Simulation summary

CCSD(T)//ωB97X-D3(BJ) predicts that the gas-phase dissociation CHF2CHF → CHF2CH + F (parent molecule: 1,2,2-trifluoroethyl radical) (remark: not checked against measurements) has a BDE(0 K) of 5.13 eV. B2GP-PLYP-D3(BJ)//ωB97X-D3(BJ) predicts that the gas-phase dissociation ZnMe2(NH3) → ZnMe2 + NH3 (remark: not checked against measurements) has a BDE(0 K) of 0.25 eV. B2GP-PLYP-D3(BJ)//ωB97X-D3(BJ) predicts that the gas-phase dissociation Fe(NO) → Fe + NO (remark: not checked against measurements; a ground state's spin is unsure) has a BDE(0 K) of 0.63 eV. PBE0-D3(BJ)//ωB97X-D3(BJ) predicts that I atom loss from gaseous TeI2 to form TeI (remark: not checked against measurements) has a BDE(0 K) of 1.58 eV. r²SCAN-D4//ωB97X-D3(BJ) predicts that the gas-phase dissociation MoCpH → MoH + Cp (remark: not checked against measurements; a ground state's spin is unsure) has a BDE(0 K) of 2.77 eV. CCSD(T)//ωB97X-D3(BJ) gives the gas-phase dissociation RhMe(CO)3 → Rh(CO)3 + CH3 (remark: not checked against measurements) a BDE(0 K) of 2.49 eV. B2GP-PLYP-D3(BJ)//ωB97X-D3(BJ) predicts that the gas-phase dissociation ZnMePh → ZnMe + Ph (remark: not checked against measurements) has a BDE(0 K) of 3.59 eV. r²SCAN-D4//ωB97X-D3(BJ) gives Cl atom loss from gaseous GeCl3(OCH2CF3) to form GeCl2(OCH2CF3) (remark: not checked against measurements) a BDE(0 K) of 3.70 eV. r²SCAN-D4//ωB97X-D3(BJ) predicts that the gas-phase dissociation Zn(dmae)2 → Zn(dmae) + dmae (dmae: 2-dimethylaminoethoxo) (remark: not checked against measurements) has a BDE(0 K) of 3.85 eV. CCSD(T)//ωB97X-D3(BJ) gives H atom loss from gaseous HCHO to form HCO (remark: not checked against measurements) a BDE(0 K) of 3.73 eV. PBE0-D3(BJ)//ωB97X-D3(BJ) predicts that the gas-phase dissociation RuCpH(CO) → RuH(CO) + Cp (remark: not checked against measurements) has a BDE(0 K) of 3.65 eV. B2GP-PLYP-D3(BJ)//ωB97X-D3(BJ) predicts that F atom loss from gaseous HfF4 to form HfF3 (remark: not checked against measurements) has a BDE(0 K) of 6.92 eV.